compound; space group; case; theory; remark; result
an O vacancy near the interface of Al2O3 on As-terminated In0.5Ga0.5As(001); -; 1.8 Å into the amorphous Al2O3 from interface 1, the upper As-terminated (001) face of In0.5Ga0.5As against Al2O3, at a site bonded to 4 Al; TASK; "one site in one model; the same calculation in HSE06 missed its lab check"; effective electron correlation energy, U_eff, of the defect in charge state -1 -0.09 eV
α-cristobalite SiO2(101) with 4.9 OCH3 per nm²; -; "surface O atom (bonded to C and Si, and to Al of the adsorbate; 0.9 Å below the adsorbate-free surface's top heavy atom) beside reacted AlMe3 (split into C2H6Al (on O) and C2H6 (with CH3 from the slab, with no bond to the surface)), coverage 0.61 per nm²"; r²SCAN on r²SCAN+rVV10 geometries; other products may be lower; "Bader atomic charge q(O) in the electronic ground state -1.45 e; Bader charge on core-ionised O, counting the hole's positive charge -0.84 e"
interstitial N in a stack of monoclinic HfO2(010) between Mo(110) electrodes with 5.6 more O per nm²; -; in m-HfO2, 10.3 Å from the electrode surface plane at interface 2, areal density 9.4×10¹³ cm⁻²; HSE06; "one site in one model; only one void was searched; not checked against measurements"; E_f(E_F,electrode) relative to molecular N2 3.49 eV
fluorinated monoclinic HfO2(001), with 7.6 bridging F per nm², after adsorbing 5.7 HF per nm²; -; removal of one surface atom as HfF4(g), 1.05 nm² cell; HSE06//r²SCAN+rVV10; "not checked against measurements; a rebuilt layer, which a real surface needn't reach; an upper bound; the starting surface has a lower form"; removal energy at the easiest site found, with any ligands taken from the surface 3.28 eV
wurtzite AlN; -; W at the Al position, charge 0, spin 3/2, about Cs symmetry, nucleus: Al with 4 N at 1.88 to 1.90 Å, 3.2 Å from the atom with the most spin; HSE06; "the ground state is unsure; the isotropic part lacks core polarization"; "smallest-magnitude principal value of the ²⁷Al hyperfine tensor 6.04 MHz; intermediate-magnitude principal component of A(²⁷Al) 6.83 MHz; aluminum-27 A-tensor principal value with the largest magnitude 7.78 MHz"
alpha-Al2O3; R-3c; defect pair of Ge at the Al position and Ge at the Al position, charge 0, atom: Ge with 6 O at 2.04 to 2.39 Å, part of the defect; HSE06 ΔSCF on r²SCAN geometries; such values missed their lab check; ΔE_B(Ge 2p) relative to Ge_Al (q = +1) -2.40 eV
4H-SiC; -; defect pair of a C vacancy defect and N at the C position, hexagonal and quasi-cubic C sites, net spin 0 μB at charge +1 and 1 μB at charge 0, metastable configuration at charge +1; r2SCAN; such values missed their lab check; "relaxation energy in charge state +1, from the equilibrium geometry of charge state 0 0.51 eV; Huang–Rhys factor S for relaxation in charge state +1 from the geometry of charge state 0 12; effective phonon energy ħΩ in charge state +1, along the +1/0 configuration coordinate 37 meV; relaxation energy in charge state 0, from the equilibrium geometry of charge state +1 0.57 eV; Huang–Rhys factor S for relaxation in charge state 0 from the geometry of charge state +1 12; effective phonon energy ħΩ in charge state 0, along the +1/0 configuration coordinate 41 meV"
periclase (MgO); -; Sc at the Mg position, charge 0, spin 1/2, about D4h symmetry, nucleus: O with 5 Mg at 2.02 to 2.11 Å and 1 Sc at 2.21 Å, 2.21 Å from the atom with the most spin, mean of 4 alike; r²SCAN on HSE06 geometries; "a mean over unlike nuclei or directions; another electronic state than HSE06's; not a gapped ground state in this method; in a test radical the isotropic part was over 25% off the all-electron value"; "a_iso(¹⁷O) -8.25 MHz; ¹⁷O dipolar hyperfine coupling T (A∥ = a_iso + 2T) 0.84 MHz"
a-In-Ga-O (cation ratio In:Ga = 1:1); -; "O atom (bonded to 3 In and 1 Ga; 2.76 Å from the defect) at an O vacancy holding one H (charge +1; as H on metal; the missing O was bonded to 2 In and 2 Ga; nearest metals Ga at 1.6 Å, In at 2.2 Å, In at 2.3 Å, Ga at 2.6 Å and Ga at 3.6 Å)"; r2SCAN; "such values missed their lab check; a learned potential made the glass"; "¹⁷O quadrupole coupling C_Q (eQV_zz/h) -1.77 MHz; asymmetry parameter η of the electric field gradient tensor 0.67"
Si(001)-(2×1):H surface with SB steps of the rebonded type, bare only at the reaction site; -; "reaction SiH2CH3* + H* → SiH2* + CH4(g) (elimination from an adsorbed fragment; the group's CH3 leaves with the other site's H) at two neighbouring rebonded atoms at a step's foot (Si-SiH2CH3 and Si-H), surface supercell of 4.73 nm²"; r²SCAN+rVV10; "other bonds change too; the path's product lies well above the lowest"; ZPE correction to the reaction energy, with separated products as the final state -0.01 eV
ZnSe (F-43m) at a substitutional Cl doping level of 3.4×10²⁰ cm⁻³ (Se-site dopant fraction x = 1.56%); -; periodic dopants in the neutral charge state, lattice vectors of the r2SCAN-relaxed undoped host; r2SCAN; not checked against measurements; "mean Δa/a_0 (free cell) 0.162 %; (Δa/a)/N_dopant 4.73 Å^3; calculated strain-only band gap change ΔE_g on doping -0.021 eV"
displacement of 3 H2O from [Zn(H2O)6]²⁺(aq) by C5H7NO4²⁻(aq) to form [Zn(C5H7NO4)(H2O)3](aq); -; ligand, in any protonation state: L-glutamate; r²SCAN-D4/SMD//B3LYP-D4 with no outer waters; "the same calculation in ωB97M-V/SMD missed its lab check; the method's mean absolute error on like measurements is 10.1 log units"; decadic logarithm of the complexation constant at 25 °C 17.2